At the DFT (r2SCAN) level, hexagonal As3CTi4 (10-12) [No. 194] shows a work function Φ of 4.10 eV.
According to DFT (r2SCAN), trigonal B8LiO4Sc7 (0001) [No. 164] has a work function Φ of 2.42 eV.
According to DFT (r2SCAN), the (041) surface of LiLaMg2 [Cmcm] has a work function Φ of 2.82 eV.
According to DFT (LDA), the (331) surface of AcSn3 [Pm-3m] has a work function Φ of 3.70 eV.